Simulation summary

At the r2SCAN ΔSCF on r2SCAN+rVV10 geometries level, a surface Hf atom (bonded to 6 O, and to F of the adsorbate; 1.1 Å below the adsorbate-free surface's top heavy atom) beside intact adsorbed hexafluoroacetylacetone (enol) on bare m-HfO$_2$($\bar{1}$11) surface (adsorption density 0.76 nm⁻²) (remark: its lab check passed, but had no case like this; its calibration, in a metal, may not carry over; at best metastable, as a reacted form is lower; less sure for a transition metal in a compound) shows a Hf 4f7/2 binding energy (referenced to the vacuum level of the adsorbate-free surface, calibrated to one measured line) of 21.72 eV.